We ran PET-OMAD-S (machine-learned potential) on RbNaSe in P4/nmm and found that its softest optical mode frequency at q = 0 (negative if unstable) is 59.98 cm^-1.
We ran GGA-PBEsol on Mn3Ga2Al in Cmmm and found that its softest optical mode frequency at q = 0 (negative if unstable) is 161.8 cm^-1.